First-principles data

r2SCAN predicts that URhIn in P-62m has a total magnetic moment per atom of 0.8 μB per atom.
TM gives Cs2KVBr6 in Fm-3m (on the lattice of Cs2KVCl6) (remark: doubtful: the average over energy may be far from the value at the Fermi level itself, and can even change the other way) a density of electronic states g(E) within roughly 0.2 eV on either side of the Fermi level of 0.698 states/eV per atom.